Computed values

formula; system; functional; remark; result
SiO₂ with an amorphous structure; one Ne atom, at one cell's bottleneck, in a ring of 7 Si and 7 O atoms, centred 2.05 Å from the nearest atom of the undisturbed glass, closest contact Ne to O 2.49 Å; r2SCAN+rVV10; "not checked against measurements; a learned potential made the glass"; "activation energy of permeability (peak of the lowest-barrier path across the glass, gas-phase reference) 0.24 eV; migration energy Em (deepest site to the peak of the lowest-barrier path across the glass) 0.40 eV; zero-point energy (ZPE) correction to the energy barrier for permeation 0.02 eV"
organosilicate glass (SiCOH) with two methyl groups to three Si (modelled as Si27C18O45H54); one N2 molecule, at one cell's bottleneck, centred 1.9 Å from the nearest atom of the undisturbed glass, closest contact N to H 2.29 Å; r2SCAN on r2SCAN+rVV10 geometries; "not checked against measurements; the glass is a bond-switching model"; "activation energy of permeability (peak of the lowest-barrier path across the glass, gas-phase reference) 0.74 eV; migration energy Em (deepest site to the peak of the lowest-barrier path across the glass) 0.72 eV"
Si₃₂C₁₆O₄₈H₃₂ supercell representing OSG (SiCOH) with one CH₂ bridge per three oxygen bridges; one Ne atom, at one cell's bottleneck, in a ring of 8 Si, 2 C and 6 O atoms, centred 2.15 Å from the nearest atom of the undisturbed glass, closest contact Ne to H 2.24 Å; r2SCAN on r2SCAN+rVV10 geometries; "not checked against measurements; the glass is a bond-switching model"; "activation energy of permeability (peak of the lowest-barrier path across the glass, gas-phase reference) 0.40 eV; migration energy Em (deepest site to the peak of the lowest-barrier path across the glass) 0.46 eV"
OSG (SiCOH) with one methyl group per three Si atoms (modeled as Si₃₀C₁₀O₅₅H₃₀); one He atom; rev-vdW-DF2 on r2SCAN+rVV10 geometries; "not checked against measurements; the glass is a bond-switching model; in some cells the top is approximate, as no saddle converged, or what the saddle joins is unconfirmed"; "median permeation barrier over 5 cells (highest point on the lowest-barrier path through the glass, relative to the free gas) 0.14 eV; diffusion energy barrier ΔE_diff (top of the easiest pathway through the glass, with the lowest-energy site as zero), median value for 5 cells 0.19 eV"